First-principles data

Task: estimate the DD-RSH-CAM result for C$_{4}$H$_{12}$Ag$_{2}$N$_{4}$O$_{8}$Pt in P2$_{1}$/c, #14 (at 0.5 GPa).
Answer: theoretical band gap 5.19 eV

Task: estimate the r2SCAN+D3(BJ) result for nitrogen(IV) oxide (NO$_{2}$) in P2$_{1}$/c, #14.
Answer: theoretical band gap 2.87 eV

Task: estimate the r2SCAN result for AgCu8 in C2/m.
Answer: theoretical band gap 0.00 eV

Task: estimate the HSE06 result for Gd2S3-type yttrium sesquioxide (+0.8% biaxial strain in the (001) plane).
Answer: theoretical band gap 4.28 eV
In experiments on unstrained Y2O3 (cubic, Ia-3), the band gap is 5.6 eV.

Q: What does HSE06 give for the calcium iron nickel phosphide Ca$_{2}$FeNi$_{3}$P$_{4}$ in P$\bar{4}$m2, #115 (remark: not the ground state; doubtful: the cell isn't fully relaxed)?
A: The theoretical band gap is 0.00 eV.

Q: What does DD-RSH-CAM give for C5H6N2O4 in P-1 (+3% biaxial strain in the (010) plane, other dimensions held)?
A: The theoretical band gap is 7.86 eV.

Q: What does HSE06 give for Al$_{3}$BNP$_{3}$ in Cm, #8 (+1% biaxial strain in the (010) plane)?
A: The theoretical band gap is 0.83 eV.

Task: estimate the vdW-DF2 result for the potassium silver oxide KAgO$_{2}$ in Pmmm, #47.
Answer: theoretical band gap 0.35 eV

Q: What does r2SCAN+rVV10 give for the Ag-Cu compound AgCu$_{5}$ in R32, #155?
A: The theoretical band gap is 0.00 eV.

Q: What does PBEsol+SOC give for MnIrCoGe in F-43m?
A: The theoretical band gap is 0.00 eV.

Task: estimate the GAM result for fluorite-type magnesium dihydride.
Answer: theoretical band gap 0.00 eV

Q: What does B1WC give for the strontium calcium telluride Sr$_{4}$CaTe$_{5}$ in R$\bar{3}$m, #166 (on the lattice of Ba4CaTe5)?
A: The theoretical band gap is 2.78 eV.

Task: estimate the sX-LDA result for BaSrCuAsO in Pm, #6 (Pm order with 57% unlike pairs) (remark: doubtful: a label or description may not fit the structure that was computed).
Answer: theoretical band gap 1.02 eV

Task: estimate the TM result for Pt$_{6}$SiSb in P4/mmm, #123.
Answer: theoretical band gap 0.00 eV

Q: What does PBEsol give for Ga$_{3}$AlSbAs$_{3}$ in P3m1, #156?
A: The theoretical band gap is 0.00 eV.

Q: What does sX-LDA give for SeBr3 in Cm?
A: The theoretical band gap is 1.97 eV.

Task: estimate the HSE06 result for B$_{5}$PN$_{2}$Sb$_{2}$ in Imm2, #44.
Answer: theoretical band gap 0.00 eV

Q: What does HSE06 give for Sc$_{5}$AsO$_{4}$ in Immm, #71?
A: The theoretical band gap is 0.00 eV.

Q: What does WC give for the zirconium selenide Zr$_{5}$Se$_{8}$ in R$\bar{3}$m, #166?
A: The theoretical band gap is 0.00 eV.

Q: What does HLE16 give for the rubidium magnesium chromium iodide RbMgCrI$_{6}$ in P312, #149?
A: The theoretical band gap is 0.86 eV.

Task: estimate the TM result for In2ZrBr6 in P-31m (at 3 GPa).
Answer: theoretical band gap 0.99 eV

Task: estimate the HSE06 result for the Nb-Ta-Mo compound NbTa$_{5}$Mo$_{6}$ in Immm, #71.
Answer: theoretical band gap 0.00 eV

Task: estimate the TASK result for InGaTeS in Pm, #6 (Pm order with 0% unlike pairs).
Answer: theoretical band gap 1.50 eV

Q: What does mBJ give for BaCF in C2/m (+4.5% shear strain between [100] and [010])?
A: The theoretical band gap is 4.90 eV.